Calculated properties

compound	space group	system	functional	remark	result
RhSn₄ (110)	I4₁/acd	slab thickness = 4.4 Å	DFT (r2SCAN)	-	mean distance to the nearest neighbour 2.639 Å; distance between the film's outermost nuclei 3.720 Å; shortest distance between two atoms 2.603 Å
YScIr (10-10)	P-62m	slab thickness = 6.1 Å	DFT (r2SCAN)	-	mean distance to the nearest neighbour 2.697 Å; distance between the film's outermost nuclei 4.972 Å; shortest distance between two atoms 2.517 Å
CsTlCu₂Cl₄ (010)	I222	slab thickness = 7.9 Å	hybrid DFT (HSE06)	-	mean distance to the nearest neighbour 2.401 Å; distance between the film's outermost nuclei 6.670 Å; shortest distance between two atoms 2.109 Å
CoNiTe₄ (010)	C2/m	slab thickness = 5.7 Å	DFT (PBEsol)	-	mean distance to the nearest neighbour 2.463 Å; distance between the film's outermost nuclei 3.999 Å; shortest distance between two atoms 2.414 Å
Ba₄Mg₅La (110)	P4/mmm	slab thickness = 8.9 Å	DFT (r2SCAN)	-	mean distance to the nearest neighbour 3.577 Å; distance between the film's outermost nuclei 6.339 Å; shortest distance between two atoms 3.319 Å
NiAuIn2	-	(11-20) film, about 8 Å thick, with Sn for the outermost In	DFT (PBEsol)	-	mean distance to the nearest neighbour 2.560 Å; height between the outermost atoms 6.217 Å; distance from a replaced site to the nearest atom of the rest of the film 2.512 Å
BeHgZn₃Te₅ (100)	Imm2	slab thickness = 8.5 Å	DFT (r2SCAN)	-	mean distance to the nearest neighbour 2.572 Å; distance between the film's outermost nuclei 7.259 Å; shortest distance between two atoms 2.390 Å
VMn₂Co (110)	Fm-3m	slab thickness = 8.0 Å	DFT (r2SCAN)	doubtful	mean distance to the nearest neighbour 2.500 Å; distance between the film's outermost nuclei 6.523 Å; shortest distance between two atoms 2.460 Å
TiPt5	-	(100) film, about 10 Å thick, with Ir for the outermost Pt	DFT (PBEsol)	-	mean distance to the nearest neighbour 2.642 Å; height between the outermost atoms 7.706 Å; distance from a replaced site to the nearest atom of the rest of the film 2.564 Å
Sc4Ir3	R-3m	(0001) surface, 7.3 Å film	DFT (r2SCAN)	-	mean distance to the nearest neighbour 2.720 Å; distance between the film's outermost nuclei 5.423 Å; shortest distance between two atoms 2.711 Å
CoNi₂ (001)	I4₁/amd	slab thickness = 10.3 Å	DFT (r2SCAN)	-	mean distance to the nearest neighbour 2.421 Å; distance between the film's outermost nuclei 8.604 Å; shortest distance between two atoms 2.406 Å
In₃AsSSe₂ (100)	Pmn2₁	slab thickness = 4.1 Å	hybrid DFT (HSE06)	-	mean distance to the nearest neighbour 2.473 Å; distance between the film's outermost nuclei 2.995 Å; shortest distance between two atoms 2.389 Å